Simulation summary

InGaZnO4 (amorphous, quench rate = 270 K/ps), O atom (neighbours Ga at 1.86 Å (which has 4 O), Zn at 1.96 Å (4 O), In at 2.31 Å (6 O), In at 2.35 Å (5 O)), pristine structure from quench run 3, 1 eV line broadening, absolute energy scale set by the measured peak of ZnO; LAK with a full core hole on r²SCAN geometries (remark: such values missed their lab check; a learned potential made the glass); onset of the O K-edge absorption (where the cross-section reaches 0.25 Mb): 532.20 eV; centroid of the O K-edge absorption (over 528 to 548 eV): 538.27 eV; peak energy of the O K-edge absorption (1st of 3 peaks): 535.5 eV; peak energy of the O K-edge absorption (2nd of 3 peaks): 541.7 eV; peak energy of the O K-edge absorption (3rd of 3 peaks): 546.0 eV